Formula & Space group & Case & Functional & Result \\
\hline
Ti4Ga2Sn5Ge & Cm & - & HSE06 & DOS within ~0.4 eV of E_F 0.306 states/eV per atom \\
Ni4Co4Si3Ge & Pm, #6 & at the lattice parameters of Pt4Co4Si3Ge & PBEsol & DOS within ~0.4 eV of E_F 0.890 states/eV per atom; spin polarization near E_F -31.21 %; largest atomic spin magnetic moment 0.744 μB \\
TiWAl10 & P312 & +1% biaxial strain in the (0001) plane & SCAN+rVV10 & DOS within ~0.4 eV of E_F 0.355 states/eV per atom; spin polarization near E_F -29.67 % \\
AgCu2O4 & Imma, #74 & - & optPBE-vdW & DOS within ~0.4 eV of E_F 0.458 states/eV per atom \\
MgSc5Cu3Ni3 & Imm2, #44 & - & HSE12s & DOS within ~0.4 eV of E_F 0.528 states/eV per atom \\
Ni9AuSn2 & P4/mmm, #123 & - & TM & DOS within ~0.4 eV of E_F 1.071 states/eV per atom; spin polarization near E_F -34.02 %; largest atomic spin magnetic moment 0.531 μB \\
Ca3FeNb2O9 & P-3m1, #164 & external pressure of 6 GPa & HSE06 & DOS within ~0.4 eV of E_F 0.054 states/eV per atom; spin polarization near E_F -96.62 %; largest atomic spin magnetic moment 3.656 μB \\
IrNi3Ag6Al2 & P3m1, #156 & at the lattice parameters of IrNi3Cu6Al2 & AM05 & DOS within ~0.4 eV of E_F 0.446 states/eV per atom \\